First-principles data

Q: What does PBEsol give for a Ta dopant on a Ni site (TaNi) in CaF2-type NiSi2 (remark: not checked against measurements)?
A: The relaxation volume is 13.6 Å³, the slope of the formation energy with tensile biaxial strain in the (001) plane is -78 meV/% and the slope of the formation energy with tensile strain under uniaxial stress along [100] is -23 meV/%.

Task: estimate the r2SCAN result for a vacancy–H defect pair (V_C–H_i) in diamond (C) (lowest-energy configuration for each charge state).
Answer: relaxation volume (charge 0) 2.5 Å³, slope of the formation energy with tensile biaxial strain in the (001) plane (charge 0, minimum over orientations) -165 meV/%, slope of the formation energy with tensile biaxial strain in the (001) plane (charge 0, maximum over orientations) -103 meV/%, slope of the formation energy with tensile strain under uniaxial stress along [110] (charge 0, minimum over orientations) -91 meV/% and slope of the formation energy with tensile strain under uniaxial stress along [110] (charge 0, maximum over orientations) -24 meV/%

Q: What does r2SCAN give for P on O's site in α-quartz SiO2 (P3221) (in its lowest form at each charge) (remark: the spin is unsure; not checked against measurements)?
A: The relaxation volume (charge +1, Fermi level at the valence band top) is 19.7 Å³ and the relaxation volume (charge +1, Fermi level at the conduction band bottom) is 34.6 Å³.

Q: What does r2SCAN give for the O vacancy (VO) in ZnO (lowest-energy configuration for each charge state) (remark: not checked against measurements)?
A: The relaxation volume (charge 0) is -9.9 Å³, the slope of the formation energy with tensile biaxial strain in the (001) plane (charge 0) is 96 meV/% and the slope of the formation energy with tensile strain under uniaxial stress along [100] (charge 0) is 25 meV/%.

Q: What does DD-r2SCAN give for the In vacancy (VIn) in InGaZnO4 (P2/m) (cation-ordered cell, minimum-energy defect configuration for every charge state) (remark: not checked against measurements)?
A: The relaxation volume (charge -2, Fermi level at the valence band top) is 1.8 Å³ and the relaxation volume (charge -2, Fermi level at the conduction band bottom) is -5.6 Å³.

Q: What does HSE06 give for the N vacancy (VN) in β-Si3N4 (lowest-energy configuration for each charge state) (remark: not checked against measurements)?
A: The relaxation volume (charge 0) is -2.2 Å³.

Task: estimate the r2SCAN result for a S dopant on a Cu site (SCu) in khatyrkite (CuAl2) (remark: not checked against measurements).
Answer: relaxation volume 9.6 Å³, slope of the formation energy with tensile biaxial strain in the (001) plane -52 meV/%, slope of the formation energy with tensile strain under uniaxial stress along [100] (minimum over orientations) -41 meV/% and slope of the formation energy with tensile strain under uniaxial stress along [100] (maximum over orientations) 8 meV/%

Task: estimate the DD-r2SCAN result for N on Si's site next to interstitial C in diamond cubic Si (Fd-3m) (in its lowest form at each charge).
Answer: relaxation volume (charge -1, Fermi level at the valence band top) -22.6 Å³, relaxation volume (charge -1, Fermi level at the conduction band bottom) -19.9 Å³, slope of the formation energy with tensile biaxial strain in the (001) plane (charge -1, Fermi level at the valence band top, minimum over orientations) 82 meV/%, slope of the formation energy with tensile biaxial strain in the (001) plane (charge -1, Fermi level at the valence band top, maximum over orientations) 351 meV/%, slope of the formation energy with tensile strain under uniaxial stress along [110] (charge -1, Fermi level at the valence band top, minimum over orientations) 19 meV/% and slope of the formation energy with tensile strain under uniaxial stress along [110] (charge -1, Fermi level at the valence band top, maximum over orientations) 218 meV/%

Q: What does HSE06 give for interstitial F in zinc-blende SiGe (F-43m) (an ordered alloy, in the lowest form on its migration path) (remark: not checked against measurements)?
A: The relaxation volume (charge -1, Fermi level at the valence band top) is 6.1 Å³ and the relaxation volume (charge -1, Fermi level at the conduction band bottom) is 8.9 Å³.

Task: estimate the r2SCAN result for the O vacancy (VO) in m-HfO2 (lowest-energy configuration for each charge state) (remark: not checked against measurements).
Answer: relaxation volume (charge +2, Fermi level at the valence band top) -0.2 Å³, relaxation volume (charge +2, Fermi level at the conduction band bottom) 1.6 Å³, slope of the formation energy with tensile biaxial strain in the (001) plane (charge +2, Fermi level at the valence band top) 31 meV/% and slope of the formation energy with tensile strain under uniaxial stress along [100] (charge +2, Fermi level at the valence band top) 47 meV/%

Task: estimate the r2SCAN result for Cl on Al's site in Al3Hf (I4/mmm) (the 4d Al site, D022 structure).
Answer: relaxation volume (256-site supercell) 3.2 Å³ and distance from the defect atom to the nearest Hf atom 2.87 Å

Task: estimate the DD-r2SCAN result for O in an interstitial position (O_i) in AlAs (lowest-energy structure on the migration pathway) (remark: a rival form or path lies close; not checked against measurements).
Answer: relaxation volume (charge 0) 12.9 Å³